Calculated properties

| crystal | system | theory | remark | result |
|---|---|---|---|---|
| HCOOH* → HCO* + OH* on C2H5-precovered Ru(10-15) (5.9 C2H5/nm²) | in-plane cell area 1.35 nm² | r2SCAN+rVV10//rev-vdW-DF2 | the same calculation in rev-vdW-DF2 missed its lab check on clean surfaces' barriers; the layer has a lower arrangement that the search missed; the barrier may be too high, as the path starts above the reactants' lowest state; the layer rearranges into a higher form than its reference, and a lower one may exist; the search may have missed a lower arrangement of the layer; any barrier to entering the layer is left out | Ea,app (from the gas-phase reactant) -0.01 eV |
| gas-phase insertion WH2Cp2 + SiF2 → WH(SiHF2)Cp2 | - | PW6B95-D3(BJ)//ωB97X-D3(BJ) | the same calculation in ωB97M-V missed its lab check on activation energies | activation enthalpy ΔH‡ at 298 K for the singlet pathway from isolated reactants 78.0 kJ/mol |